Ba2Sr(BO3)2 (C2/m) | DFT-r2SCAN | volume: 15 Å3/atom
Mg2Pd3Ti2O12 (P-1) | r2SCANh | theoretical direct gap Eg^dir: 2.90 eV | volumetric mass density: 5.23 g/cm3 | energy relative to the most stable decomposition products: 68 meV per atom
Zr6AlGe (Cm) | DFT-r2SCAN | ΔEf: -0.4 eV per atom
Mn3B (Pnma) | DFT-r2SCAN | ΔEf: -0.2 eV per atom
cubic BaMoO3, u: 4.6, j: 0.46, bands: r2scan, kelvin: 600 | r2SCAN+DMFT on the frontier bands at 600 K with U = 4.6 eV and J = 0.46 eV, paramagnetic | Eg from paramagnetic frontier-band DMFT: 0.0 eV | persistent local magnetic moment along one axis in the paramagnetic state (frontier-band DMFT): 1 μ_B
K8Ru4Nb3SbO24 (Pm-3m) | DFT-HSE06 | theoretical Eg: 0.9 eV
Bi2O3 (Fdd2) | DFT-r2SCAN | volumetric mass density: 8.22 g/cm3 | atomization energy per atom: 3.82 eV per atom [expt.: Bi2O3 (P21/c): cohesive energy 1735.6 kJ/mol (298 K, enthalpy of atomisation at 298.15 K); Bi2O3 (bismite, P21/c): density 9 g/cm³]
BaCu3SbO5 (P2/m) | DFT-r2SCAN | ΔEf: -1.4 eV per atom
Mn8Cu3Ga5 (P4/mmm) | DFT-r2SCAN | modulus of rigidity (G): 62 GPa | Young modulus: 154 GPa
MnFeB (C2/m) | DFT-r2SCAN | theoretical Eg: 0.0 eV
Cu2PtSi (Cmcm) | DFT-r2SCAN | volumetric mass density: 11.19 g/cm3 | energy relative to the most stable decomposition products: 79 meV per atom | atomization energy per atom: 4.80 eV per atom | density of states at the Fermi level: 0.16 per eV per atom
CaCeBiAuO6 (Pm) | DFT-r2SCAN | modulus of rigidity (G): 36 GPa | Young modulus: 95 GPa
LiMoO2 (I41/amd) | r2SCAN+U | max. atomic moment: 1.66 μ_B | volume magnetization μ0M: 0.00 T | FM stabilisation energy against the most favourable competing order: -235 meV per magnetic atom
Ni4Pd3Cu (R-3m), double counting: fixed, bands: pbesol, kelvin: 600 | PBEsol+DMFT at 600 K with a fixed double counting | minimum of the magnetic-ion character at the VBM and at the CBM (DMFT, 0 if gapless or if the gap is set by a wide band): 0.00 %
Sc2O3 (Cm) | DFT-r2SCAN | net magnetization: 0.0 μB/atom
Ti5Ge (P63/mmc) | DFT-r2SCAN | volumetric mass density: 5.18 g/cm3 | energy relative to the most stable decomposition products: 117 meV per atom | atomization energy per atom: 4.77 eV per atom | density of states at the Fermi level: 0.86 per eV per atom